Calculated properties

MgCd2ZnS4 [P3m1, #156], under biaxial strain of +0.5% in the (0001) plane
functional: PBEsol
theoretical min. direct gap: 1.533 eV

Sr2SnZrO6 [I4/m, #87]
functional: LDA (VWN)
theoretical min. direct gap: 4.036 eV